Simulation summary

crystal  space group  functional  EFG tensor eigenvalue V_zz for K [×10²¹ V/m²]  K-site field-gradient asymmetry parameter  magnitude of the K quadrupole coupling constant [MHz]  highest-frequency K NQR line [MHz]  EFG tensor eigenvalue V_zz for Nb [×10²¹ V/m²]  Nb-site field-gradient asymmetry parameter
K3NbF8  P63mc  r²SCAN  -1.52  0.07  2.22  1.11  -5.12  0.00